DFT results

We ran PBEsol on a (112̄0)-oriented Y₃Si₂I surface (P3̄m1, No. 164) (6.2 Å film) and found that its surface energy is 1.28 J/m².